Calculated properties

Calculations on HfNbW2Si4 in Pmm2, no. 25 with DFT (r2SCAN) yield a density of states within about 0.2 eV of the Fermi level of 0.397 states/eV per atom.
Calculations on rutile NbO2 (6 GPa) with AM05 yield a density of states within about 0.2 eV of the Fermi level of 0.476 states/eV per atom.
Calculations on CuSn4 in Ccce (-3% uniaxial strain along [010]) with PBE+SOC (remark: doubtful) yield a density of states within about 0.2 eV of the Fermi level of 0.467 states/eV per atom.
With DFT (r2SCAN), we obtain for HfZrIr6B in P4mm a density of states within about 0.2 eV of the Fermi level of 0.361 states/eV per atom.
With LAK, we obtain for MnSn2 in I4/mcm, no. 140 a density of states within about 0.2 eV of the Fermi level of 0.461 states/eV per atom, a spin polarisation near the Fermi level of -21.16 % and a largest spin moment on one atom of 3.053 μB. In the lab, it shows an ordered moment of 2.36 μB (CuAl2 (C16) type, for Mn, 77 K, neutron diffraction).
Calculations on Sn2Ge5Si in R3m, no. 160 (ε_biax = -2% in the (0001) plane) with DFT (PBEsol) yield a density of states within about 0.2 eV of the Fermi level of 0.188 states/eV per atom.
Calculations on InBNP in Cm, no. 8 with DFT (PBEsol) yield a density of states within about 0.2 eV of the Fermi level of 0.176 states/eV per atom.
Calculations on Ga2NAs in Pmn21, no. 31 with DFT (r2SCAN) yield a density of states within about 0.2 eV of the Fermi level of 0.022 states/eV per atom.
Calculations on MnS in P63/mmc with DFT (LDA) (remark: doubtful) yield a density of states within about 0.2 eV of the Fermi level of 0.239 states/eV per atom.
Calculations on rock-salt AgF in Fm-3m, no. 225 (ε_biax = +1% in the (110) plane) with AM05 (remark: doubtful) yield a density of states within about 0.2 eV of the Fermi level of 0.189 states/eV per atom.
Calculations on Zr2N in P42/mnm, no. 136 (uniaxial [001] strain of +3.6%, laterally clamped) with DFT (PBEsol) yield a density of states within about 0.2 eV of the Fermi level of 0.529 states/eV per atom, an energy relative to the unstrained cell of 22.06 meV/atom and a uniaxial stress, positive in tension of 12.16 GPa.
With DFT (r2SCAN), we obtain for Ag3Sn in P-6m2 (at 7.5 GPa) a density of states within about 0.2 eV of the Fermi level of 0.247 states/eV per atom and a mean Fermi velocity of 13.11 10⁵ m/s.
With DFT (PBE), we obtain for TiTaC2 in Pmm2, no. 25 a density of states within about 0.2 eV of the Fermi level of 0.820 states/eV per atom.
With DFT (r2SCAN), we obtain for LaBiFe2O6 in R32, no. 155 a density of states within about 0.2 eV of the Fermi level of 0.337 states/eV per atom, a spin polarisation near the Fermi level of -35.04 % and a largest spin moment on one atom of 3.747 μB.
Calculations on GaBP2 in P-3m1 (on the lattice of AlBP2) with r2SCAN+rVV10 yield a density of states within about 0.2 eV of the Fermi level of 0.281 states/eV per atom.
Calculations on ZrCo2 in Fd-3m, no. 227 with DFT (PBEsol) yield a density of states within about 0.2 eV of the Fermi level of 1.224 states/eV per atom.
Calculations on In2GaNAs2 in Imm2 with DFT (PBEsol) yield a density of states within about 0.2 eV of the Fermi level of 0.109 states/eV per atom.
Calculations on ZnSnN2 in P-6m2, no. 187 with optB88-vdW yield a density of states within about 0.2 eV of the Fermi level of 0.272 states/eV per atom.
Calculations on ReMoO6 in P4mm, no. 99 with DFT (r2SCAN) yield a density of states within about 0.2 eV of the Fermi level of 0.174 states/eV per atom.
Calculations on rock-salt BP with DFT (PBEsol) yield a density of states within about 0.2 eV of the Fermi level of 0.374 states/eV per atom, a mean Fermi velocity of 10.94 10⁵ m/s and an energy relative to the wurtzite structure of 972.5 meV/atom.
Calculations on Cr3Ge in Pm-3n (-3% uniaxial strain along [110]) with DFT (r2SCAN) yield a density of states within about 0.2 eV of the Fermi level of 0.703 states/eV per atom, an energy relative to the unstrained cell of 12.64 meV/atom and a uniaxial stress, positive in tension of -11.69 GPa.
Calculations on Pd2Si in Fm-3m, no. 225 with DFT (PBE) yield a density of states within about 0.2 eV of the Fermi level of 0.602 states/eV per atom and a mean Fermi velocity of 5.532 10⁵ m/s.
Calculations on PtOS in P4/nmm, no. 129 with r2SCAN+D3(BJ)-ATM+SOC yield a density of states within about 0.2 eV of the Fermi level of 0.457 states/eV per atom.
With DFT (PBEsol), we obtain for B1 LaSb (ε_biax = +1% in the (001) plane) (remark: doubtful) a density of states within about 0.2 eV of the Fermi level of 0.168 states/eV per atom.